CCSD(T)//PBE0-D3(BJ) predicts that the gas-phase reaction SiH2Cl2 → SiH2Cl + Cl (remark: not checked against measurements) has a ΔrH(298 K) of 456.4 kJ/mol.
LAK on r2SCAN geometries predicts that an O atom (bonded to 1 In, 1 Ga and 1 Zn; 2.74 Å from the defect) at interstitial H (charge +1; as a hydroxyl; nearest metals Ga at 2.3 Å, Zn at 2.4 Å, Ga at 2.5 Å, Ga at 2.9 Å and In at 3.3 Å) in amorphous indium gallium zinc oxide with an atomic ratio of In:Ga:Zn = 2:1:2 (remark: such values missed their lab check; a learned potential made the glass; includes a lasting rearrangement of the glass) has a ¹⁷O quadrupole coupling C_Q (eQV_zz/h) of 4.22 MHz.
HSE06 on r2SCAN geometries gives an In atom (bonded to 5 O; 2.86 Å from the defect) at interstitial H (charge +1; as a hydroxyl; nearest metals Ga at 2.5 Å, In at 2.6 Å, In at 2.6 Å, In at 2.9 Å and In at 2.9 Å) in amorphous In-Ga mixed oxide with a molar In-to-Ga ratio of 1:2 (remark: such values missed their lab check, which had only other elements; a learned potential made the glass; includes a lasting rearrangement of the glass; the sign means little, as η is near 1) a C_Q (e²qQ/h) of ¹¹⁵In of -194 MHz.
RPBE//rev-vdW-DF2 predicts that the elementary step CH2C(CH)O* + * → CHCO* + CH2* on Cu(111) has an activation energy from the adsorbed reactant of 0.72 eV.
binary-encounter-Bethe (BEB) theory on Hartree-Fock orbitals with an ωB97M-V threshold predicts that gaseous MoMeCl4 (name: tetrachloro(methyl)molybdenum) (remark: not checked against measurements; Hartree-Fock's electronic state may differ from DFT's) has an electron-impact total ionization cross section (TICS) at 10 eV of 0.0659 Å², an electron-impact total ionization cross section (TICS) at 12 eV of 0.239 Å², an electron-impact total ionization cross section (TICS) at 15 eV of 1.88 Å², an electron-impact total ionization cross section (TICS) at 20 eV of 6.37 Å², an electron-impact total ionization cross section (TICS) at 30 eV of 12.5 Å² and an electron-impact total ionization cross section (TICS) at 50 eV of 17.6 Å².
optB88-vdW//rev-vdW-DF2 gives atomic I adsorbed on Si/Ti-terminated C54-TiSi2(131) (axes a < b < c) (remark: the same calculation in rev-vdW-DF2 missed its lab check on binding energies) a harmonic Gibbs free energy of adsorption at 10 Pa and 200 °C of -2.25 eV, a harmonic Gibbs free energy of adsorption at 10 Pa and 300 °C of -2.05 eV and a harmonic Gibbs free energy of adsorption at 10 Pa and 400 °C of -1.84 eV.
RPBE//r2SCAN+rVV10 predicts that the reaction O(surface) + Cl2(g) → 2 Cl(surface) + 1/2 O2(g) on initially clean, siloxane-terminated α-quartz SiO2(0001) with 7.0 O/nm² replaced by Cl (2 Cl per O) (1.44 nm² surface cell) (remark: not checked against measurements; a rebuilt layer, which a real surface needn't reach) has an average reaction energy from zero to this coverage of 0.83 eV.
r²SCAN gives substitutional N (N_Ti) in the off-centre configuration in hexagonal Ti5Si3 [No. 193] (crystallographic position 4d, occupied by Ti in the ideal crystal) (remark: not checked against measurements) a formation energy above that of the most favorable N site, at the Ti-rich extreme where the formation energy of a native defect falls to zero of 7.16 eV, a formation energy above that of the most favorable N site, at the Si-rich extreme where the formation energy of a native defect falls to zero of 5.59 eV and a formation energy relative to the most stable N site, at the midpoint of the chemical potential range of 6.38 eV.
PBEsol ΔSCF on r2SCAN+rVV10 geometries predicts that a C atom (in CH3Cl2Si; bonded to 3 H and Si) of reacted SiMeCl3 (split into CH3Cl2Si (on Ir and O) and Cl (on Ir)) on Ir(111) with a quarter monolayer of O adsorbed at fcc hollows in a (2×2) pattern (θ = 0.98 nm⁻²) (remark: not checked against measurements; other products may be lower) has a core-level C 1s binding-energy shift (relative to C bonded to 3 H and Si in gaseous SiMeCl3, after adding the adsorbate-free surface's work function) of -1.39 eV.
PBE0-D3(BJ) predicts that gaseous RhCp(CO)(thf) (thf: tetrahydrofuran) has a dipole moment of 4.35 D, an E_HOMO of -4.70 eV, a calculated E_gap (HOMO-LUMO) of 3.92 eV, a ZPE of 554.8 kJ/mol, a standard molar entropy at 298 K of 494 J/(mol K) and a harmonic IR peak position of the most intense band of 2034 1/cm.
r2SCAN+rVV10 gives polar orthorhombic (Pca21) ZrO2 with Mg on 3.12% of the cation sites and compensating vacancies on 1.56% of the O sites (uniform cation-plane-crossing switching path through Pbcm (oxygen crosses), (001) film, ε_biax = -3%, one quasirandom Zr31MgO63 cell) a V‡ per cation site of 32.55 Å³ and a calculated electronic band gap (at the transition state) of 4.08 eV.
r²SCAN predicts that Si_Al in tetragonal Al3Zr [No. 139] (Al on 4d in the ideal crystal, tetragonal D0_23 polymorph) has a ΔV_rel, 200-site supercell of -3.8 Å³, a shortest defect–Al distance of 2.82 Å and a Bader charge of the Si defect atom of -1.49 e.
r²SCAN predicts that an O atom (bonded to 1 In and 2 Ga; to 2 In and 2 Ga without the defect; 2.40 Å from the defect) at an O vacancy holding two H (charge +2; as one H on metal and a hydroxyl; the missing O was bonded to 1 In and 3 Ga; nearest metals Ga at 1.9 Å, Ga at 2.2 Å, Ga at 2.3 Å, In at 2.5 Å and Ga at 3.6 Å) in amorphous In-Ga mixed oxide with a molar In-to-Ga ratio of 1:5 (remark: not checked against measurements; a learned potential made the glass; without the cell's charged background, about 0.2 eV higher per unit of positive charge; with the core hole its sign may differ) has a ΔEB(O 1s, initial state) with respect to the pristine-film O average of 0.64 eV and an initial-state O 1s core-level shift (CLS) from the same atom's binding energy in the pristine structure of 0.34 eV.
HSE06 on r2SCAN geometries predicts that InAs (F-43m) with a substitutional sulfur concentration of 1.1×10²¹ cm⁻³ (6.25% of the arsenic sublattice) (ordered neutral dopants, r2SCAN+rVV10 lattice parameters of the pristine host, spin-orbit coupling neglected) (remark: not checked against measurements) has a rigid-band EF − E_CBM of the pure host at equal electron concentration of 1.501 eV and a g(EF) of the undoped host in the rigid-band model at equal electron concentration of 5e+21 per eV per cm³.
r2SCAN + SOC predicts that hexagonal LuCd2 [No. 191] (r2SCAN-optimized geometry) (remark: the lattice has imaginary phonons at 295 K in one or more functionals) has a ballistic conductance per unit area across the (0001) plane of 0.817 ×10¹⁵ S/m², a ballistic conductance per unit area across the (10-10) plane of 0.583 ×10¹⁵ S/m², a ballistic conductance per unit area across the (11-20) plane of 0.601 ×10¹⁵ S/m² and a ballistic conductance per unit area across the (10-11) plane of 0.790 ×10¹⁵ S/m².
PBEsol ΔSCF on r2SCAN geometries gives Nb_Zr in monoclinic ZrO2 [No. 14] (charge +1, atom: O with 1 Nb at 1.92 Å and 2 Zr at 2.16 to 2.24 Å, 1.9 Å from the defect) (remark: such values missed their lab check) an O 1s BE shift referenced to the same crystallographic site in the pristine host of 0.61 eV and an O 1s XPS chemical shift vs. the mean of all oxygen sites in the defect-free crystal of 0.38 eV.